We ran ωB97M-V with measured sublimation enthalpies on the reaction MoOCl4(g) + 4/3 Al(CH3)3(g) → Mo(s) + 4/3 AlCl3(g) + CO(g) + 3/2 H2(g) + 3 CH3(g) (remark: this method missed its lab check) and found that its change in enthalpy on reaction, ΔH, at 298 K is 1.49 eV.
When wurtzite Al0.75Sc0.25N with compensating vacancies on 4.17% of the cation sites and compensating vacancies on 4.17% of the N sites (stress-free, one quasi-random Al34Sc12N46 cell, lowest unconstrained path found for polarization reversal in 48 formula units) is calculated with LDA (remark: not checked against measurements), the energy barrier for polarization reversal is 52.1 meV per formula unit.
When interstitial Ta in zinc-blende InP (F-43m) is calculated with r2SCAN+rVV10 (remark: the spin is unsure; a lower state may be missing), the unpaired-spin count for q = +4 is 1.
We ran ωB97M-V//PBE0-D3(BJ) on the gas-phase reaction Ge(OiPr)4 + NH3 → Ge(NH2)(OiPr)3 + iPrOH (remark: not checked against measurements; the barrier from the reactants' complex may be much higher) and found that its enthalpy of activation at 298 K (one step, relative to separated reactants) is 73.3 kJ mol⁻¹, its GTS − ΣG(separated reactants) at 298 K and 1 bar, one step is 123 kJ mol⁻¹, its GTS − ΣG(separated reactants) at 500 K and 1 bar, one step is 156 kJ mol⁻¹ and its GTS − ΣG(separated reactants) at 700 K and 1 bar, one step is 189 kJ mol⁻¹.
We ran r2SCAN on an O atom (bonded to 2 In and 2 Zn; 2.54 Å from the defect) at an O vacancy holding two H (charge 0; as two H on metals; the missing O was bonded to 2 In and 1 Zn; nearest metals Zn at 1.9 Å, In at 2.0 Å, In at 2.1 Å, In at 3.1 Å and In at 3.4 Å) in amorphous oxide of In and Zn in the atomic ratio 1:1 (remark: not checked against measurements; a learned potential made the glass; includes a lasting rearrangement of the glass; with the core hole its sign may differ) and found that its initial-state ΔBE(O 1s) vs. the O mean in the defect-free film is 0.14 eV and its change in the atom's initial-state O 1s binding energy on introducing the defect is -0.10 eV.
We ran RPBE on a single Ag adatom at a B step (with a triangular microfacet) of Ag(111) (remark: the same calculation in r2SCAN+rVV10 missed its lab check on metal adatoms) and found that its E_ads at the step foot (vs. free atom, negative = bound) is -1.894 eV.
We ran DD-r2SCAN on a Ru_Zr center in monoclinic O2Zr (spin-polarized, total moment 2 μB at charge state 0 and 1 μB at charge state -1) (remark: the host also self-traps holes; such barriers missed their lab check, and real ones can be far lower) and found that its Marcus barrier for hole capture in charge state -1 is 1.46 eV.
When a Cr_i center in B-O5Ta2 is calculated with DD-RSH-CAM (remark: a lower state may be missing; less sure for a partly filled d or f shell; this method missed its lab check), the trap level Et − Ev (+3/0) is 4.93 eV and the trap depth Ec − Et (+3/0) is 0.72 eV.
When LaPt (Cmcm) (orientation-averaged, single crystal, diffuse surface scattering (p = 0)) is calculated with r2SCAN + spin-orbit coupling + a Boltzmann size-effect model (remark: not checked against measurements; its bulk resistivity comes from a calculation that missed its lab check), the resistivity of a 5 nm wide square wire at 295 K is 52.3 μΩ·cm, the resistivity of a 10 nm wide square wire at 295 K is 37.4 μΩ·cm, the resistivity of a 20 nm wide square wire at 295 K is 30.1 μΩ·cm and the resistivity of a 50 nm wide square wire at 295 K is 26.0 μΩ·cm.
We ran HISS on a Rh_Ge center in Ge (spin-polarized, total moment 0 μB at charge state +1 and 1 μB at charge state 0) (remark: the carrier changes its orbital on the way; such barriers missed their lab check, and real ones can be far lower) and found that its Marcus barrier for conduction-band electron capture by the +1 charge state is 0.60 eV and its Marcus barrier for hole capture in charge state 0 is 0.08 eV.
When the gas-phase dissociative electron attachment e⁻ + AlEtCl2 → AlEtCl + Cl⁻ is calculated with ωB97M-V//ωB97X-D3(BJ) (remark: not checked against measurements), the 0 K thermochemical threshold energy is 1.58 eV.
We ran rev-vdW-DF2//r2SCAN+rVV10 on the etch step (*O)SiF3 + HF(g) → *OH + SiF4(g) (HF breaking the last Si-O back bond; once the site has reacted with 1 HF) on hydroxylated low-quartz SiO2(0001) with 9.7 geminal Si-OH per nm² (1.44 nm² surface cell) (remark: r2SCAN+rVV10 missed its lab check on barriers; a higher saddle may lie on the way) and found that its activation energy from the adsorbed state is 1.48 eV, its saddle-point energy relative to the separated reactants is 1.00 eV and its Ea,rev (from the adsorbed products) is 1.54 eV.
When Ce_Hf at the head-to-tail 90° (011) DW in o-HfO2 (Pca21) (b–c twin boundary via (a,c,b), defect with q = 0 at (0, 0, 0) in nonpolar parent coordinates, areal defect density 1/(74 Å²), boundary migrates with O remaining in the same cation tetrahedron) is calculated with r2SCAN on r2SCAN+rVV10 geometries (remark: not checked against measurements), the domain-wall motion barrier without the defect, for the same wall area is 0.064 eV.
We ran DLPNO-CCSD(T)/CBS//B3LYP-D4 plus ωB97M-V/SMD solvation on the reaction in water in which HO2⁻ oxidizes the Ge-H bond of GeH(SiH3)(OH)-H (a molecular model of SiGe) (explicit solvation by 3 further H2O, 1 mol/L etchant, a pathway other than the lowest identified, oxidation proceeding in one step) (remark: this method missed its lab check; ωB97M-V's barriers for Ge and SiGe are far above those from measured etch rates) and found that its activation free energy at 25 °C (largest rise from the reactants or any earlier minimum) is 109.4 kJ mol⁻¹.
We ran r2SCAN + defect scattering theory on Sn on Nb's site in Nb (Im-3m) and found that its residual resistivity per atomic percent in the dilute limit is 5.61 μΩ cm per at.%.
We ran harmonic transition-state theory on rev-vdW-DF2 on the reaction I2* → 2 I* on Ru/Si-terminated CsCl-type RuSi(110) (remark: this method missed its lab check on barriers; no saddle, as the path falls straight to the products; a reactant or product has no intact minimum) and found that its lg(k_rev/s⁻¹) at 300 °C, site-normalised, unit coverages is 2.1.